Crystal & Symmetry & Functional & Result \\
\hline
monoclinic scandium rhodium germanide (Sc₂RhGe) & P2₁/m & r²SCAN & plasma frequency ωp 3.51 eV; root-mean-square Fermi velocity 4.73 ×10⁵ m/s; product of electrical resistivity ρ and carrier mean free path λ 20.6 ×10⁻¹⁶ Ω m²; smallest intraband plasma frequency 1.84 eV; ωp,max 5.25 eV; ρλ product along the best axis 10.3 ×10⁻¹⁶ Ω m² \\
trigonal LaMgCu₂Ga₂ intermetallic & P3̄m1 & r²SCAN & lanthanum 5d occupation number per atom 2.2; band center ε_5d − EF of occupied La states -1.86 eV; lanthanum 4f occupation number per atom 0.1; band center ε_4f − EF of occupied La states -1.52 eV; copper 3d occupation number per atom 9.7; band center ε_3d − EF of occupied Cu states -3.23 eV \\
tetragonal LaIrPtSn₂ intermetallic & P4/nmm & r²SCAN & Fermi-level density of states 0.56 per eV per atom \\
Ni5CuZn2 & Pbam & r²SCAN & ΔEf -0.10 eV/atom \\